Computed values

Q: What does GGA-PBEsol give for a (1 0 0)-oriented surface of CaIr$_{2}$GaSi [P4/nmm] (6.2 Å thick layer)?
A: The surface energy is 1.7 J/m2.

Task: estimate the r2SCAN+SOC result for a (1 0 0)-oriented surface of Ti$_{4}$MoC$_{4}$ [I4/m] (13.5 Å thick layer) (remark: doubtful: it includes the strain energy of another functional's geometry).
Answer: surface energy 2.7 J/m2

Q: What does rMS-RPBEl give for a (11$\bar{2}$0)-oriented surface of SrMgAu$_{2}$Zn$_{2}$ [P$\bar{3}$m1] (4.5 Å thick layer) (remark: doubtful: it includes the strain energy of another functional's geometry)?
A: The surface energy is 0.9 J/m2.

Q: What does GGA-PBEsol give for the (001) surface of Zr8CN2 [C2/m] (4.9 Å film)?
A: The surface energy is 1.7 J/m2.

Q: What does AM05 give for a (1 0 1)-oriented surface of Ruddlesden-Popper Sr$_{3}$Fe$_{2}$O$_{6}$ [I4/mmm] (7.5 Å thick layer) (remark: not the ground state; doubtful: it includes the strain energy of another functional's geometry)?
A: The surface energy is 0.9 J/m2.

Task: estimate the r²SCAN result for a (1 0 0)-oriented surface of Y$_{2}$Pd$_{2}$Cu$_{3}$ [C2/m] (8.9 Å thick layer).
Answer: surface energy 1.3 J/m2

Q: What does r2SCAN+D3(BJ)-ATM+SOC give for a (10$\bar{1}$1)-oriented surface of Ta$_{7}$Rh$_{6}$ [R$\bar{3}$m] (13.3 Å thick layer) (remark: doubtful: it includes the strain energy of another functional's geometry)?
A: The surface energy is 3.1 J/m2.

Q: What does GGA-PBEsol give for a (0 0 1)-oriented surface of Cr$_{3}$Rh$_{4}$ [C2/m] (11.6 Å thick layer)?
A: The surface energy is 2.6 J/m2.